Simulation summary

a free-standing (001) film of 3 cation layers cut from polar orthorhombic (Pca21) ZrO2 (polar axis c, with 1 × (F⁻ added on the positive face and O replaced by F on the negative face) per 27 Å² cell) was studied in r2SCAN+rVV10 (remark: not checked against measurements; the bare film is only metastable), where its formation energy per surface charge pair from the bare film and HF, with H2O as byproduct (negative values are favorable) equals -4.138 eV and its Δ(E_vac − E_VBM) relative to the bare film (bulk VBM, mean of the two faces) equals 0.00 eV.
Within r2SCAN, SiO2/Si(001) interface with a nearby oxygen vacancy (0.0 Å into the Si from interface 1, total charge 0, reaction: among the atoms of Si-Si + HCl, a step that breaks Si-Si and Cl-H and forms Si-H, Si-H and Si-Cl) (remark: one path at one site in one model; not checked against measurements) is found to have a reaction energy (negative = exothermic) of 0.54 eV.
Within r2SCAN, interstitial O in amorphous In-Ga oxide (In:Ga = 1:1) (at a site where it rests at charge 0 as a peroxide ion, with O bonded to Ga at 1.90 Å, In at 2.18 Å, In at 2.53 Å, and O bonded to In at 2.13 Å, In at 2.43 Å) (remark: a learned potential made the glass; not checked against measurements, and a related check on crystals missed; one site in one model) is found to have a transition level (−2/0) above Ev of 0.42 eV.
Within HSE06, a vacancy–silicon defect pair (v_O–Si_Hf) in HfO2 [Pca21, orthorhombic] (charge -1, spin 1/2, on the O site with 3 Hf at a mean 2.10 Å, about C1 symmetry, nucleus: Si with 2 O at 1.74 to 1.75 Å, part of the defect and with the most spin) (remark: the electron may be partly the host's own) is found to have a site spin magnetisation (Voronoi-cell integration) of 0.494 electrons, a s contribution to the site's PAW-sphere spin magnetisation of 0.077 electrons, an atomic p spin population ρp (PAW sphere) of 0.163 electrons and a d-orbital spin population in the atom's PAW sphere of 0.003 electrons.
Within harmonic transition-state theory on rev-vdW-DF2, the reaction SiCl4* → SiCl3* + Cl* on Co/Si-terminated CoSi(100) precovered with 0.6 iPr-dad per nm² (1.56 nm² cell, iPr-dad: 1,4-diisopropyl-1,4-diazabutadiene) (remark: this method missed its lab check on clean surfaces' barriers; DFT didn't follow the whole path; may be too fast, as any rise to the separated fragments isn't counted) is found to have a log10 k_fwd (s⁻¹) at 200 °C of 9.7, a log10 k_fwd (s⁻¹) at 300 °C of 10.1 and a log10 k_fwd (s⁻¹) at 400 °C of 10.5.
An O atom (bonded to 2 In and 1 Ga; to 1 In and 2 Ga without the defect; 1.61 Å from the defect) at an O vacancy with one H 6.8 Å away (charge +1; as H on metal; the missing O was bonded to 2 In, 1 Ga and 1 Zn; the metals nearest to the vacant site are Zn at 1.9 Å, In at 1.9 Å, Ga at 2.3 Å, In at 2.5 Å and In at 3.4 Å) in amorphous In-Ga-Zn oxide (In:Ga:Zn = 3:2:1) was studied in HSE06 on r2SCAN geometries (remark: such values missed their lab check; a learned potential made the glass; includes a lasting rearrangement of the glass), where its C_Q (e²qQ/h) of ¹⁷O equals 3.99 MHz.
Al(CH3CH(CH2)CH3)2(Me-amd) adsorbed on Al/Cu-terminated θ-CuAl2(101) (Me-amd: N,N'-dimethylacetamidinate) was studied in rev-vdW-DF2, where its adsorption zero-point energy difference, adsorbed minus free state equals 0.03 eV, its q_ads (Bader) equals -0.30 e, its change in work function due to adsorption of one adsorbate per 1.88 nm² equals -0.53 eV and its maximum harmonic vibrational wavenumber of the adsorbate equals 3075 1/cm.
Within r2SCAN+rVV10, the ligand transfer F* + ZrCl4 → Cl* + ZrFCl3, which hands Cl to a top Zn atom (originally bonded to 4 F and 1 O) on F-terminated wurtzite ZnO(10-10) with 11.9 F/nm² (surface unit cell of 1.34 nm²) (remark: the surface is metastable, as it has a lower form) is found to have a length of the Cl–Zn bond formed in the reaction, in the product geometry of 2.26 Å.
A lithium–gallium defect pair (Li_i–Ga_Si) in alpha-quartz O2Si (charge +1, spin 1/2, about C1 symmetry, nucleus: Si with 4 O at 1.59 to 1.70 Å, 1.7 Å from the atom with the most spin) was studied in HSE06 (remark: HSE06, which gave the structure, may spread the hole too far; the isotropic part lacks core polarization), where its smallest-magnitude principal value of the ²⁹Si hyperfine tensor equals 29.5 MHz, its ²⁹Si principal hyperfine coupling constant (intermediate in magnitude) equals 30.7 MHz and its largest-magnitude principal value of the ²⁹Si hyperfine tensor equals 32.1 MHz.
A silicon–aluminum defect pair (Si_Ge–Al_Ge) in hexagonal GeO2 (charge -1, C1 symmetry, local vibrational mode: the 3rd highest of 11) was studied in HSE06 at r2SCAN's lattice (remark: its lab check passed, but had no case like this; may lie within the host's longitudinal optical band), where its harmonic wavenumber ν̃ equals 1021 1/cm.
Within LDA, wurtzite AlN with Be on 16.7% of the cation sites and Zr on 16.7% of the cation sites (stress-free, one quasi-random Al32Be8Zr8N48 cell, uniform polarization reversal through the layered hexagonal structure) (remark: the same calculation in r2SCAN+rVV10 missed its lab check; real films switch at far lower fields) is found to have a forward-switching intrinsic Ec, from the steepest gradient of the energy–polarization path of 16.4 MV/cm and an intrinsic coercive field from the maximum slope of the switching path, backward of 15.7 MV/cm.
Within r2SCAN, an O atom (bonded to 1 In, 1 Ga and 1 Zn; 2.79 Å from the defect) at an O vacancy (charge +2; the missing O was bonded to 2 In and 1 Ga; nearest metals Ga at 2.0 Å, In at 2.4 Å, In at 2.4 Å, Zn at 3.1 Å and Ga at 3.3 Å) in a-In–Ga–Zn–O with cation ratio In:Ga:Zn = 2:1:2 (remark: such values missed their lab check; a learned potential made the glass) is found to have a C_Q (e²qQ/h) of ¹⁷O of 5.47 MHz and an EFG asymmetry parameter η of 0.58.
HBr adsorbed on Si-terminated tetragonal MoSi2(112) precovered with 6.5 Br per nm² (1.24 nm² cell) was studied in RPBE//rev-vdW-DF2 (remark: the same calculation in rev-vdW-DF2 missed its lab check on clean surfaces; the surface itself rearranges; the layer has a lower arrangement that the search missed), where its chemisorption or physisorption energy (negative if bound) equals 0.05 eV and its adsorption energy relative to that on the clean surface (positive = destabilized) equals 0.03 eV.
Within r2SCAN+rVV10, a neutral S atom on As's site in clean GaAs(111)A-2×2 (1.66 nm² cell) is found to have a mean length of the S atom's bonds to the host (in the second atomic layer (a threefold site)) of 2.36 Å, a mean S-host bond length, fourth atomic layer of 2.47 Å and a mean distance from sulfur in the sixth atomic layer to its bonded host neighbours of 2.46 Å.
a Ga vacancy near the interface of pseudomorphic Al0.5Ga0.5N on GaN(0001) (1.6 Å into the Al0.5Ga0.5N from interface 1, the Ga face, (0001), of GaN against Al0.5Ga0.5N, at a site bonded to 4 N, Fermi level at the VBM of GaN, against α-Ga) was studied in r2SCAN (remark: one site in one model; the defect moves or rebonds away from this site; not checked against measurements), where its formation energy, charge state +3 equals 7.47 eV and its formation energy, charge state +2 equals 7.78 eV.
the reaction Ru(C6H6)(chd)(g) + Al(CH3)3(g) → RuAl(s) + 37/18 C6H6(g) + 8/3 CH4(g) (chd: 1,3-cyclohexadiene) was studied in r2SCAN+rVV10//rev-vdW-DF2 (remark: this method missed its lab check, putting depositions too far uphill), where its ZPE-uncorrected reaction energy (electronic energies only) equals -4.06 eV, its Gibbs free energy change at 200 °C for gaseous reactants and products each at 1 bar equals -5.50 eV, its Gibbs free energy change at 300 °C for gaseous reactants and products each at 1 bar equals -5.79 eV and its Gibbs free energy change at 400 °C for gaseous reactants and products each at 1 bar equals -6.08 eV.
A vacancy–carbon defect pair (v_O–C_O) in corundum (Al2O3) (total magnetization (μB): 1 for q = +1, 0 for q = 0, metastable minimum for q = +1) was studied in r2SCAN (remark: such values missed their lab check), where its reorganisation energy λ for q = +1, starting at the q = 0 equilibrium geometry equals 1.25 eV, its SHR in charge state +1, from the geometry of charge state 0 equals 18, its ħΩ (charge +1, +1/0 configuration coordinate) equals 58 meV, its reorganisation energy λ for q = 0, starting at the q = +1 equilibrium geometry equals 1.22 eV, its SHR in charge state 0, from the geometry of charge state +1 equals 18 and its ħΩ (charge 0, +1/0 configuration coordinate) equals 58 meV.
Within DD-r2SCAN, a titanium–oxygen defect pair (Ti_Al–O_N) in AlN (lowest-energy structure taken separately for each charge) (remark: not checked against measurements) is found to have a relaxation volume ΔV_rel of the 0 charge state of 5.7 Å^3, a strain derivative of the formation energy in charge state 0 under tensile biaxial strain in the (001) plane of -196 meV/%, a minimum ∂E_form/∂ε over orientations, uniaxial tension along [100] with lateral relaxation, charge state 0 of -79 meV/% and a maximum ∂E_form/∂ε over orientations, uniaxial tension along [100] with lateral relaxation, charge state 0 of -51 meV/%.
A vacancy–beryllium defect pair (v_N–Be_Ga) in GaN (charge +1, spin 1/2, about C3v symmetry, nucleus: Ga with 3 N at 1.90 to 1.91 Å, with the most spin, mean of 3 alike) was studied in PBEsol on HSE06 geometries (remark: this charge is never the stable one), where its nuclear quadrupole coupling constant (NQCC) of gallium-69 equals 74.3 MHz and its site spin magnetisation (Voronoi-cell integration) equals 0.175 electrons.
Within HSE06 ΔSCF, an N atom (bonded to 1 N at 1.52 Å and 3 Ga at 2.02 to 2.10 Å; 1.6 Å from the defect's centre; 6.4 Å into the GaN from the interface at the N face (000-1) of GaN) at a Ga vacancy (charge +3; 6.1 Å into the GaN from the interface at the Ga face (0001) of GaN) in a stack of Al2O3 film on the GaN(0001) substrate (remark: atoms' shifts narrowly missed their lab check; one small model of the interface; the glass has partly ordered; atoms move off their sites) is found to have a N 1s binding energy minus its average over interior sites of the GaN without the defect of 2.14 eV.
the gas-phase silylation SnCl2 + SiH2Cl2 → Sn(SiHCl2)Cl + HCl was studied in transition-state theory with Eckart tunneling on ωB97M-V//ωB97X-D3(BJ) (remark: not checked against measurements), where its high-pressure-limit log₁₀(reaction efficiency per collision) at 100 °C equals -24.9, its high-pressure-limit log₁₀(reaction efficiency per collision) at 200 °C equals -20.8, its high-pressure-limit log₁₀(reaction efficiency per collision) at 300 °C equals -18.0 and its high-pressure-limit log₁₀(reaction efficiency per collision) at 400 °C equals -16.1.
the surface reaction NH2* + O* → NH* + OH* on ScSi(010) (setting c < a < b) with a mixed Sc/Si surface termination was studied in r2SCAN+rVV10//rev-vdW-DF2 (remark: not checked against measurements), where its reaction energy with each species adsorbed separately equals 0.70 eV.
Sc in place of one Ta atom 0.6 Å below the N-terminated ε-TaN(10-11) surface was studied in BEEF-vdW on rescaled rev-vdW-DF2 geometries (remark: the same calculation in rev-vdW-DF2 missed its lab check on pure metals), where its ΔE_sub (Sc from Sc(s), Ta to Ta(s)) equals -1.97 eV and its seg. energy (ref. like site at depth 3.7 Å, negative favors this site) equals -0.66 eV.
Co dopant on the Si lattice site at the Shockley partial with 90° between its line and Burgers vector in Si [Fd-3m, cubic] (Burgers vector 1/6⟨112⟩, line along ⟨110⟩, glide plane (111), core structure: glide set, with the double-period reconstruction, one defect per 15.4 Å of line) was studied in r2SCAN (remark: this method missed its lab check), where its binding energy to the dislocation (positive = attractive) for a mid-gap Fermi level, charge state 0 at the core and -1 in the bulk equals 0.75 eV, its defect–dislocation interaction energy at defect charge q = 0, with attraction counted as positive equals 0.65 eV and its defect–dislocation interaction energy at defect charge q = -1, with attraction counted as positive equals 0.88 eV.